Computed values

- solid Ga2(C5H10N)2(Me)4 (C5H10N has SMILES [NH-]C1CCCC1), molecular crystal, space group P21, hypothetical packing copied from the Al analogue: rev-vdW-DF2 d_avg(Ga–C) 1.983 Å, d_avg(Ga–N) 2.034 Å, shortest intermolecular C···H distance 2.59 Å, closest approach of hydrogen atoms in different molecules 2.16 Å, shortest intermolecular N···C distance 3.62 Å